When Hg2PH in R3m, No. 160 is calculated with PET-MAD-S 1.6 (machine-learned potential), the cell volume per atom is 20.5 Å³ per atom.